{"formula": "orthorhombic TiSiO4 (titanium orthosilicate)", "sg": "Cmmm, No. 65", "case": "under biaxial strain of +3% in the (001) plane", "xc": "DFT-PBEsol", "lowest optical phonon at the zone centre (negative if imaginary) [cm⁻¹]": -112.5}
{"formula": "trigonal CSi3O8", "sg": "P3m1, No. 156", "xc": "MACE-MPA-0 (machine-learned potential)", "lowest optical phonon at the zone centre (negative if imaginary) [cm⁻¹]": -200.7}
{"formula": "CdI2 (cadmium iodide)", "case": "2D form, in-plane εxx = εyy = +1.5%", "xc": "DFT-PBEsol", "lowest optical phonon at the zone centre (negative if imaginary) [cm⁻¹]": 50.64}
{"formula": "cubic Ba2ZrSnO6", "sg": "Fm-3m, No. 225", "xc": "DFT-PBEsol", "lowest optical phonon at the zone centre (negative if imaginary) [cm⁻¹]": 34.80}
{"formula": "wurtzite boron phosphide", "xc": "DFT (LDA)", "lowest optical phonon at the zone centre (negative if imaginary) [cm⁻¹]": 212.9}
{"formula": "BaPd2Bi2", "sg": "P4/mmm", "xc": "PET-OMat-S (machine-learned potential)", "lowest optical phonon at the zone centre (negative if imaginary) [cm⁻¹]": 11.91}
{"formula": "TiMoN2", "sg": "P-6m2", "case": "at 9 GPa", "xc": "PET-OMat-S (machine-learned potential)", "lowest optical phonon at the zone centre (negative if imaginary) [cm⁻¹]": 250.2}
{"formula": "cubic Ag2Se (silver selenide)", "sg": "Fm-3m, No. 225", "case": "+2.4% biaxial strain parallel to (001), zero out-of-plane strain", "xc": "DFT-PBE", "lowest optical phonon at the zone centre (negative if imaginary) [cm⁻¹]": -43.26}
{"formula": "trigonal Pb2BeS2Se", "sg": "P3m1, No. 156", "xc": "PET-OMAD-S (machine-learned potential)", "lowest optical phonon at the zone centre (negative if imaginary) [cm⁻¹]": -88.86}
{"formula": "monoclinic Ta2W2CN", "sg": "P2/m, No. 10", "xc": "MACE-MPA-0 (machine-learned potential)", "lowest optical phonon at the zone centre (negative if imaginary) [cm⁻¹]": 73.75}
{"formula": "trigonal Cd2AsCl", "sg": "P3m1, No. 156", "xc": "PBEsol+D3(BJ)", "lowest optical phonon at the zone centre (negative if imaginary) [cm⁻¹]": 24.02}
{"formula": "orthorhombic NiSi (nickel monosilicide)", "sg": "Pmmn, No. 59", "case": "under biaxial strain of +1.2% in the (100) plane", "xc": "DFT-PBEsol", "lowest optical phonon at the zone centre (negative if imaginary) [cm⁻¹]": 174.7}
{"formula": "orthorhombic Ba2OI2", "sg": "Ibam, No. 72", "xc": "DFT-r2SCAN", "lowest optical phonon at the zone centre (negative if imaginary) [cm⁻¹]": 47.67}
{"formula": "xenotime YPO4", "sg": "I41/amd", "case": "+4.5% shear strain between [100] and [001]", "xc": "DFT-r2SCAN", "lowest optical phonon at the zone centre (negative if imaginary) [cm⁻¹]": 114.8}
{"formula": "MgCd2PAs", "sg": "P3m1", "xc": "DFT-PBEsol", "lowest optical phonon at the zone centre (negative if imaginary) [cm⁻¹]": 74.08}
{"formula": "tetragonal InBN2", "sg": "P-4m2, No. 115", "xc": "DFT-PBE", "lowest optical phonon at the zone centre (negative if imaginary) [cm⁻¹]": 238.8}
{"formula": "cubic CaF2 (calcium fluoride)", "sg": "Fm-3m, No. 225", "case": "ε = +1.5% along [110], all other strain components zero", "xc": "PET-OMAD-S (machine-learned potential)", "lowest optical phonon at the zone centre (negative if imaginary) [cm⁻¹]": 234.9}
{"formula": "IrNiAs", "sg": "P4/nmm", "xc": "PET-OMat-S (machine-learned potential)", "lowest optical phonon at the zone centre (negative if imaginary) [cm⁻¹]": 69.84}
{"formula": "orthorhombic Al3As2Sb", "sg": "Imm2, No. 44", "xc": "PET-OMat-S (machine-learned potential)", "lowest optical phonon at the zone centre (negative if imaginary) [cm⁻¹]": 75.06}
{"formula": "rhombohedral Sb2Se2Te", "sg": "R3m, No. 160", "case": "+3% biaxial strain parallel to (0001), zero out-of-plane strain", "xc": "PET-MAD-S 1.6+D3(BJ) (machine-learned potential)", "lowest optical phonon at the zone centre (negative if imaginary) [cm⁻¹]": 42.30}
{"formula": "trigonal InGaSe2", "sg": "P-3m1, No. 164", "case": "under biaxial strain of +1.2% in the (0001) plane", "xc": "PBE+D3(BJ)", "lowest optical phonon at the zone centre (negative if imaginary) [cm⁻¹]": 19.32}
{"formula": "ScInN2", "sg": "R-3m", "xc": "DFT-r2SCAN", "lowest optical phonon at the zone centre (negative if imaginary) [cm⁻¹]": 137.4, "mean electronic relative permittivity": 8.129, "long-wavelength refractive index (mean over directions)": 2.851, "birefringence (extraordinary less ordinary index)": -0.072}
{"formula": "Ni3Sn3Si", "sg": "Cm", "xc": "PET-OMat-S (machine-learned potential)", "lowest optical phonon at the zone centre (negative if imaginary) [cm⁻¹]": 79.89}
{"formula": "orthorhombic GeSi2", "sg": "Imm2, No. 44", "case": "under biaxial strain of -0.8% in the (001) plane", "xc": "PET-OMAD-S (machine-learned potential)", "lowest optical phonon at the zone centre (negative if imaginary) [cm⁻¹]": 96.21}
{"formula": "orthorhombic Cs3Ti2CrF12", "sg": "Amm2, No. 38", "xc": "PET-OMat-S (machine-learned potential)", "lowest optical phonon at the zone centre (negative if imaginary) [cm⁻¹]": 31.28}
{"formula": "WMoS4", "sg": "Pm", "case": "+0.5% biaxial strain in the (001) plane", "xc": "PBE+D3(BJ)", "lowest optical phonon at the zone centre (negative if imaginary) [cm⁻¹]": 147.2, "mean electronic relative permittivity": 12.49, "long-wavelength refractive index (mean over directions)": 3.534}
{"formula": "LiAlS2", "sg": "P3m1", "case": "+3% biaxial strain in the (0001) plane, other dimensions held", "xc": "PET-OMat-S (machine-learned potential)", "lowest optical phonon at the zone centre (negative if imaginary) [cm⁻¹]": 99.17}
{"formula": "L12 AuPd3", "xc": "MACE-MPA-0 (machine-learned potential)", "lowest optical phonon at the zone centre (negative if imaginary) [cm⁻¹]": 114.6}
{"formula": "FeSi-type osmium monosilicide", "sg": "P2_13, No. 198", "xc": "DFT-PBE", "lowest optical phonon at the zone centre (negative if imaginary) [cm⁻¹]": 120.6}
{"formula": "cubic perovskite potassium tin iodide", "xc": "DFT (LDA)", "remark": "doubtful: the k-mesh, or the interpolation on it, may be too coarse", "lowest optical phonon at the zone centre (negative if imaginary) [cm⁻¹]": -54.02}
{"formula": "trigonal Nb4S6SeTe", "sg": "P3m1, No. 156", "xc": "GFN1-xTB (tight binding)", "lowest optical phonon at the zone centre (negative if imaginary) [cm⁻¹]": -31.56}
{"formula": "filled skutterudite CeRu4P12", "case": "6 GPa", "xc": "DFT (LDA)", "lowest optical phonon at the zone centre (negative if imaginary) [cm⁻¹]": 94.87}